Calculated properties

Task: estimate the PET-OMat-S (machine-learned potential) result for tetragonal Na2ZnSnTe4 (space group #82).
Answer: shear modulus (Hill average) 7.01 GPa, Young's modulus (Hill average) 18.84 GPa, elastic constant C11 35.34 GPa, elastic constant C12 17.06 GPa, elastic constant C13 17.95 GPa and elastic constant C33 18.61 GPa

Q: What does GFN1-xTB (tight binding) give for Ga4PAs3 (space group Amm2)?
A: The shear modulus (Hill average) is 30.65 GPa, the Young's modulus (Hill average) is 78.56 GPa, the Poisson's ratio (Hill average) is 0.282, the Vickers hardness (empirical estimate) is 4.627 GPa, the longitudinal speed of sound in a polycrystal is 4.633 km/s and the transverse speed of sound in a polycrystal is 2.553 km/s.

Task: estimate the PBEsol result for monoclinic PbZrO3 (space group #11).
Answer: shear modulus (Hill average) 46.80 GPa, Young's modulus (Hill average) 121.9 GPa, Poisson's ratio (Hill average) 0.302, longitudinal speed of sound in a polycrystal 4.433 km/s and transverse speed of sound in a polycrystal 2.361 km/s

Q: What does PET-OMat-S (machine-learned potential) give for monoclinic Ag2MgSnSe2Te2 (space group #5)?
A: The shear modulus (Hill average) is 12.95 GPa, the Young's modulus (Hill average) is 34.98 GPa, the Poisson's ratio (Hill average) is 0.350, the longitudinal speed of sound in a polycrystal is 3.307 km/s, the transverse speed of sound in a polycrystal is 1.588 km/s and the elastic Debye temperature is 168.9 K.

Q: What does MACE-MPA-0 (machine-learned potential) give for orthorhombic YGa (space group #63)?
A: The shear modulus (Hill average) is 35.78 GPa, the Young's modulus (Hill average) is 88.51 GPa, the Poisson's ratio (Hill average) is 0.237, the longitudinal speed of sound in a polycrystal is 4.357 km/s, the transverse speed of sound in a polycrystal is 2.558 km/s and the elastic Debye temperature is 292.3 K.

Task: estimate the PET-OMat-S (machine-learned potential) result for tetragonal ScCu2Ni2In (space group #115).
Answer: shear modulus (Hill average) 52.08 GPa, Young's modulus (Hill average) 136.7 GPa, elastic constant C11 197.9 GPa, elastic constant C12 71.97 GPa, elastic constant C13 94.78 GPa and elastic constant C33 173.8 GPa

Q: What does PET-OMAD-S (machine-learned potential) give for SrRu2GeAs (space group Cm)?
A: The shear modulus (Hill average) is 56.84 GPa, the Young's modulus (Hill average) is 141.1 GPa, the highest zone-centre vibration of the computed cell is 280.8 cm⁻¹, the energy relative to the I4mm order is 10.75 meV/atom, the Poisson's ratio (Hill average) is 0.241 and the longitudinal speed of sound in a polycrystal is 4.638 km/s.

Q: What does PBEsol give for Cd5MgS5Te (space group P3m1)?
A: The shear modulus (Hill average) is 15.69 GPa, the Young's modulus (Hill average) is 43.04 GPa, the elastic constant C11 is 78.36 GPa, the elastic constant C12 is 48.11 GPa, the elastic constant C13 is 41.24 GPa and the elastic constant C33 is 85.32 GPa.

Task: estimate the r2SCAN+D3(BJ) result for SiSe2 (space group P-3m1).
Answer: shear modulus (Hill average) 29.16 GPa, Young's modulus (Hill average) 71.34 GPa, energy relative to the I-42d structure 101.0 meV/atom and Poisson's ratio (Hill average) 0.223

Task: estimate the PET-OMat-S (machine-learned potential) result for monoclinic AuCoS2 (space group #13).
Answer: shear modulus (Hill average) 41.75 GPa, Young's modulus (Hill average) 110.8 GPa, Poisson's ratio (Hill average) 0.327, longitudinal speed of sound in a polycrystal 4.536 km/s, transverse speed of sound in a polycrystal 2.301 km/s and elastic Debye temperature 299.5 K

Task: estimate the r2SCAN result for orthorhombic Co4SiGe (space group #26) (remark: doubtful).
Answer: shear modulus (Hill average) 101.4 GPa, Young's modulus (Hill average) 263.2 GPa, Poisson's ratio (Hill average) 0.297, longitudinal speed of sound in a polycrystal 6.415 km/s, transverse speed of sound in a polycrystal 3.445 km/s and elastic Debye temperature 516.6 K

Task: estimate the PBEsol result for tetragonal Cs3NbO8 (space group #121) (in the Rb3NbO8 lattice).
Answer: shear modulus (Hill average) 15.68 GPa, Young's modulus (Hill average) 43.09 GPa, elastic constant C11 110.1 GPa, elastic constant C12 63.40 GPa and elastic constant C13 32.81 GPa

Q: What does PBEsol give for rhombohedral Na3ScCl6 (space group #148) (in the Na3LuCl6 lattice)?
A: The shear modulus (Hill average) is 9.79 GPa, the Young's modulus (Hill average) is 24.94 GPa, the elastic constant C11 is 28.50 GPa, the elastic constant C12 is 11.53 GPa and the elastic constant C13 is 12.60 GPa.

Task: estimate the SevenNet-0 (machine-learned potential) result for tetragonal ZrRh6Al (space group #123).
Answer: shear modulus (Hill average) 41.76 GPa, Young's modulus (Hill average) 117.0 GPa, elastic constant C11 266.3 GPa, elastic constant C12 146.2 GPa, elastic constant C13 180.0 GPa and elastic constant C33 220.7 GPa

Task: estimate the PET-OMat-S (machine-learned potential) result for tetragonal MnNiSn4 (space group #123) (remark: not the ground state).
Answer: shear modulus (Hill average) 16.29 GPa, Young's modulus (Hill average) 43.84 GPa, elastic constant C11 74.59 GPa, elastic constant C12 50.80 GPa, elastic constant C13 20.07 GPa and elastic constant C33 94.33 GPa

Q: What does SevenNet-0 (machine-learned potential) give for tetragonal OsIn3 (space group #136)?
A: The shear modulus (Hill average) is 16.02 GPa, the Young's modulus (Hill average) is 45.06 GPa, the elastic constant C11 is 99.75 GPa, the elastic constant C12 is 79.78 GPa, the elastic constant C13 is 70.07 GPa and the elastic constant C33 is 90.02 GPa.